DFT results

With PBEsol interface lineup with HSE06 bulk band edges including spin-orbit coupling, we obtain for NiSi2/Si (type A, 1/3 B in plane 1, doping 2.5 × 10²⁰ cm⁻³) an n-type barrier height φBn of 0.873 eV.